Pca2_1 Hf0.5Zr0.5O2 (001) slab in vacuum (6 cation layers), polar axis c, Hf and Zr in alternate planes, with 2 × (F⁻ added on the positive face and O replaced by F on the negative face) per 26 Å² cell, faces named by its polarization as cut / PBEsol on r2SCAN+rVV10 geometries (remark: not checked against measurements; the film left that phase as it relaxed, and what it became depends on the search; rough, as the bare film leaves this phase) / energy change ΔE on adding charges to the faces of the bare film by uptake of HF and loss of H2O (per pair, negative when favoured): -2.874 eV
Pca2_1 HfO2 (011) slab in vacuum (8 cation layers), c as the polar axis, uptake of 4 H2O per surface plus transfer of 1 H⁺ from the positive to the negative surface, cell area 37 Å² / r2SCAN+rVV10 (remark: not checked against measurements; rough, as the bare film leaves this phase) / cumulative H2O adsorption energy per cell on the initially bare film (negative if energetically favoured): -10.404 eV
a free-standing (111) film of 5 cation layers cut from polar orthorhombic (Pca21) ZrO2, polar axis c, with 2 H2O taken up on each face per 46 Å² cell / LDA on r2SCAN+rVV10 geometries (remark: the same calculation in r2SCAN+rVV10 missed its lab check; includes the effect of the field from its faces' net charge; it may have no barrier to the lower form; only metastable) / energy of adsorption on the initially bare film, per H2O (negative when energetically favoured): -1.674 eV